When the band of the Al-N stretch of NH2 bonded to Al (mixed with the motion of the slab's own bonds; wag of NH2 bonded to Al; the lower in wavenumber of 2 such; 11 modes per cell) on (3 NH2 + NH3)/AlN(0001) with one adsorbate atop every surface Al (1.0 nm² per periodic cell) is calculated with r²SCAN+rVV10 (remark: the slab has an unscreened polarization field), the harmonic wavenumber (intensity-weighted mean) is 653 cm-1 and the harmonic wavenumber with D in place of H is 616 cm-1.